[r²SCAN] Ni2Pt3Ga3 (P6_3/mcm): Ni 3d PDOS per atom integrated over occupied states = 8.9, nickel 3d band centre (filled states only, Fermi level at zero) = -1.73 eV, Pt 5d PDOS per atom integrated over occupied states = 9.0, platinum 5d band centre (filled states only, Fermi level at zero) = -3.43 eV, Ga 4s PDOS per atom integrated over occupied states = 1.1, gallium 4s band centre (filled states only, Fermi level at zero) = -7.76 eV
[r²SCAN] HoBi2O4Br (P4/mmm): Ho 5d PDOS per atom integrated over occupied states = 1.1, centroid of the occupied Ho 5d PDOS (E_VBM = 0) = -3.10 eV, Bi 6s PDOS per atom integrated over occupied states = 1.7, centroid of the occupied Bi 6s PDOS (E_VBM = 0) = -8.32 eV, Bi 6p PDOS per atom integrated over occupied states = 1.4, centroid of the occupied Bi 6p PDOS (E_VBM = 0) = -3.51 eV
[r²SCAN] ScHfCoCu (F-43m): Sc 3d PDOS per atom integrated over occupied states = 1.9, scandium 3d band centre (filled states only, Fermi level at zero) = -2.05 eV, Hf 5d PDOS per atom integrated over occupied states = 3.2, hafnium 5d band centre (filled states only, Fermi level at zero) = -2.21 eV, Co 3d PDOS per atom integrated over occupied states = 7.8, cobalt 3d band centre (filled states only, Fermi level at zero) = -2.12 eV
[r²SCAN] SrWMnP2 (I-4m2): W 5d PDOS per atom integrated over occupied states = 5.4, tungsten 5d band centre (filled states only, Fermi level at zero) = -2.86 eV, Mn 3d PDOS per atom integrated over occupied states = 5.8, manganese 3d band centre (filled states only, Fermi level at zero) = -2.77 eV, P 3p PDOS per atom integrated over occupied states = 4.0, phosphorus 3p band centre (filled states only, Fermi level at zero) = -4.17 eV
[r²SCAN] double perovskite Sr2EuSbO6: Sb 5p PDOS per atom integrated over occupied states = 1.1, centroid of the occupied Sb 5p PDOS (E_VBM = 0) = -4.56 eV, O 2p PDOS per atom integrated over occupied states = 5.1, centroid of the occupied O 2p PDOS (E_VBM = 0) = -2.27 eV
[r²SCAN] Ca2IrCu (Amm2): Ir 5d PDOS per atom integrated over occupied states = 8.8, iridium 5d band centre (filled states only, Fermi level at zero) = -1.72 eV, Cu 3d PDOS per atom integrated over occupied states = 9.8, copper 3d band centre (filled states only, Fermi level at zero) = -2.93 eV
[r²SCAN+rVV10] ZnMnTe2 (P-4m2): Te 5p PDOS per atom integrated over occupied states = 5.0, centroid of the occupied Te 5p PDOS (E_VBM = 0) = -2.14 eV
[r²SCAN+rVV10] Na2PbPaCl8 (P2/m): Pb 6s PDOS per atom integrated over occupied states = 2.0, centroid of the occupied Pb 6s PDOS (E_VBM = 0) = -7.59 eV, Pb 6p PDOS per atom integrated over occupied states = 1.2, Pa 6d PDOS per atom integrated over occupied states = 2.1, Pa 5f PDOS per atom integrated over occupied states = 1.8, centroid of the occupied Pa 5f PDOS (E_VBM = 0) = -1.56 eV